Computed values

1. rock-salt YSe, at 4.5 GPa: DFT-LDA (remark: without LO-TO splitting) top zone-centre optical mode 240 cm⁻¹
2. S in I4/mmm: r2SCAN+D3(BJ) (remark: without LO-TO splitting) top zone-centre optical mode 750 cm⁻¹ [observed: S (orthorhombic (rhombic), Fddd): highest zone-centre phonon 473 cm⁻¹ (polycrystal, 300 K, Raman-active Ag internal mode, Raman scattering)]
3. Ni₃Pt₂Co₃ in R3̄m, rhombohedral: MACE-MPA-0 (machine-learned potential) (remark: without LO-TO splitting) top zone-centre optical mode 218 cm⁻¹
4. PbCuH₆ in R3̄m, rhombohedral: PET-OMat-S (machine-learned potential) (remark: without LO-TO splitting) top zone-centre optical mode 1555 cm⁻¹
5. CaB4O7 in Cmcm: SevenNet-0 (machine-learned potential) (remark: without LO-TO splitting) top zone-centre optical mode 1179 cm⁻¹
6. Ga₂Ag₂MgSr in P3̄m1, trigonal: PET-OMat-S (machine-learned potential) (remark: without LO-TO splitting) top zone-centre optical mode 201 cm⁻¹
7. CoUSb in F4̄3m, cubic: BEEF-vdW (remark: doubtful; without LO-TO splitting) top zone-centre optical mode 162 cm⁻¹
8. TlHg₂CuSe₄ in Cm, monoclinic: PET-OMAD-S (machine-learned potential) (remark: without LO-TO splitting) top zone-centre optical mode 186 cm⁻¹
9. Pt3Cu3Ga2 in Pmmm: HSE (remark: without LO-TO splitting) top zone-centre optical mode 211 cm⁻¹
10. AgCu₂ in C2/m, monoclinic: EAM (force field) (remark: without LO-TO splitting) top zone-centre optical mode 246 cm⁻¹
11. AlCu₂Co₂Rh in Imm2, orthorhombic: PET-OMat-S (machine-learned potential) (remark: without LO-TO splitting) top zone-centre optical mode 340 cm⁻¹
12. HfCdN₂ in P3m1, trigonal: DFT-LDA (remark: without LO-TO splitting) top zone-centre optical mode 673 cm⁻¹
13. KRbCd2Ru2Cl12 in C2: PET-OMat-S (machine-learned potential) (remark: without LO-TO splitting) top zone-centre optical mode 294 cm⁻¹
14. SnIr₇ in Fm3̄m, cubic: GFN1-xTB (tight binding) (remark: without LO-TO splitting) top zone-centre optical mode 191 cm⁻¹
15. C4H8N2S4 in C2/m: r2SCAN+D3(BJ) (remark: without LO-TO splitting) top zone-centre optical mode 3231 cm⁻¹
16. Na₃Rb₂Br₅ in C2/m, monoclinic: GGA-PBEsol (remark: without LO-TO splitting) top zone-centre optical mode 189 cm⁻¹